1. Ga-substituted diamond (Fd-3m, Ga/(Ga+C) = 0.781%, Ga content 1.4×10²¹ cm⁻³), neutral dopants arranged periodically, fixed undoped r2SCAN cell, without spin-orbit interaction: TASK on r²SCAN geometries (remark: not checked against measurements; its carriers are neither clearly free nor bound; the valence band edge is ill-defined) computed ⟨E⟩ − Ev of the minority-spin impurity band in the bandgap 0.21 eV, computed E_min − EV for the minority-spin impurity band in the band gap -0.01 eV, computed height of the minority-spin in-gap dopant band top above the VB edge 0.53 eV, minority-spin in-gap impurity band filling 71 %, fraction of the minority-spin in-gap impurity band localized on Ga 19 %, contribution of the atoms neighboring Ga to the minority-spin in-gap impurity band 27 %
2. hexagonal SiC (4H, P6₃mc) with 1.3×10²¹ V atoms/cm³ occupying 2.78% of the Si positions, periodic supercell, dopant charge state q = 0, k site next to 4 C, undoped r2SCAN cell parameters, site point group Cs, SOC not included: TASK on r²SCAN geometries (remark: not checked against measurements; another form is close in energy, and other methods may prefer it) computed ⟨E⟩ − Ev of the minority-spin impurity band in the bandgap 2.89 eV, computed E_min − EV for the minority-spin impurity band in the band gap 2.78 eV, computed height of the minority-spin in-gap dopant band top above the VB edge 2.97 eV, minority-spin in-gap impurity band filling 0.0 %, fraction of the minority-spin in-gap impurity band localized on V 83 %, contribution of the atoms neighboring V to the minority-spin in-gap impurity band 2 %
3. InAlP2 (P-4m2) with C on 12.5% of the In sites (1.4×10²¹ cm⁻³), ordered alloy, periodic array of neutral dopants, at the undoped r2SCAN lattice, site symmetry m, no spin-orbit coupling: r²SCAN (remark: not checked against measurements; another form is close in energy, and other methods may prefer it) computed ⟨E⟩ − Ev of the minority-spin impurity band in the bandgap 1.38 eV, computed E_min − EV for the minority-spin impurity band in the band gap 1.06 eV, computed height of the minority-spin in-gap dopant band top above the VB edge 1.50 eV, minority-spin in-gap impurity band filling 0.0 %, fraction of the minority-spin in-gap impurity band localized on C 31 %, contribution of the atoms neighboring C to the minority-spin in-gap impurity band 20 %
4. hexagonal SiC (4H, P6₃mc) with 3.0×10²¹ Be atoms/cm³ occupying 6.25% of the Si positions, ordered neutral h-site dopants, 4 C neighbors, undoped-host lattice (r2SCAN), site sym. 3m, w/o SOC: r²SCAN (remark: not checked against measurements; another form is close in energy, and other methods may prefer it; its carriers are neither clearly free nor bound; the valence band edge is ill-defined) computed ⟨E⟩ − Ev of the minority-spin impurity band in the bandgap 0.25 eV, computed E_min − EV for the minority-spin impurity band in the band gap -0.35 eV, computed height of the minority-spin in-gap dopant band top above the VB edge 0.67 eV, minority-spin in-gap impurity band filling 6 %, fraction of the minority-spin in-gap impurity band localized on Be 10 %, contribution of the atoms neighboring Be to the minority-spin in-gap impurity band 60 %
5. Sn-substituted AlSb (F-43m, 1.56% Sn occupancy on the Al site, 2.7×10²⁰ cm⁻³), periodic impurity array (q = 0), undoped r2SCAN+rVV10 latt. params., w/o SOC: TASK on r²SCAN geometries (remark: not checked against measurements) computed ⟨E⟩ − Ev of the minority-spin impurity band in the bandgap 1.90 eV, computed E_min − EV for the minority-spin impurity band in the band gap 1.65 eV, computed height of the minority-spin in-gap dopant band top above the VB edge 1.98 eV, minority-spin in-gap impurity band filling 7 %, fraction of the minority-spin in-gap impurity band localized on Sn 21 %, contribution of the atoms neighboring Sn to the minority-spin in-gap impurity band 50 %
6. 2H-MoSe2 (P63/mmc) with N on 1% of the Se sites (3.2×10²⁰ cm⁻³), bulk layered crystal, periodic array of neutral dopants, at the undoped r2SCAN+rVV10 lattice, no spin-orbit coupling: LAK on r²SCAN+rVV10 geometries (remark: not checked against measurements; its carriers are neither clearly free nor bound; the valence band edge is ill-defined) computed ⟨E⟩ − Ev of the minority-spin impurity band in the bandgap 0.18 eV, computed E_min − EV for the minority-spin impurity band in the band gap 0.15 eV, computed height of the minority-spin in-gap dopant band top above the VB edge 0.22 eV, minority-spin in-gap impurity band filling 4 %, fraction of the minority-spin in-gap impurity band localized on N 11 %, contribution of the atoms neighboring N to the minority-spin in-gap impurity band 15 %
7. InP (F-43m) with Pb on 3.12% of the In sites (6.1×10²⁰ cm⁻³), periodic array of neutral dopants, at the undoped r2SCAN+rVV10 lattice, no spin-orbit coupling: TASK on r²SCAN geometries (remark: not checked against measurements) computed ⟨E⟩ − Ev of the minority-spin impurity band in the bandgap 1.58 eV, computed E_min − EV for the minority-spin impurity band in the band gap 1.24 eV, computed height of the minority-spin in-gap dopant band top above the VB edge 1.65 eV, minority-spin in-gap impurity band filling 1 %, fraction of the minority-spin in-gap impurity band localized on Pb 28 %, contribution of the atoms neighboring Pb to the minority-spin in-gap impurity band 49 %
8. P63mc AlN containing 1.3×10²¹ cm⁻³ of Sn_Al substitutional defects (2.78% of Al sites), neutral dopants arranged periodically, fixed undoped r2SCAN cell, without spin-orbit interaction: HSE06 on r²SCAN geometries (remark: not checked against measurements) computed ⟨E⟩ − Ev of the minority-spin impurity band in the bandgap 5.31 eV, computed E_min − EV for the minority-spin impurity band in the band gap 4.98 eV, computed height of the minority-spin in-gap dopant band top above the VB edge 5.40 eV, minority-spin in-gap impurity band filling 0.0 %, fraction of the minority-spin in-gap impurity band localized on Sn 30 %, contribution of the atoms neighboring Sn to the minority-spin in-gap impurity band 47 %
9. Fd-3m Si_(1−x)Mg_x with x = 0.781% (3.9×10²⁰ substitutional Mg atoms per cm³), neutral dopants arranged periodically, fixed undoped r2SCAN cell, without spin-orbit interaction: LAK on r²SCAN geometries (remark: not checked against measurements; its carriers are neither clearly free nor bound; the valence band edge is ill-defined) computed ⟨E⟩ − Ev of the minority-spin impurity band in the bandgap 0.41 eV, computed E_min − EV for the minority-spin impurity band in the band gap 0.31 eV, computed height of the minority-spin in-gap dopant band top above the VB edge 0.52 eV, minority-spin in-gap impurity band filling 5 %, fraction of the minority-spin in-gap impurity band localized on Mg 6 %, contribution of the atoms neighboring Mg to the minority-spin in-gap impurity band 37 %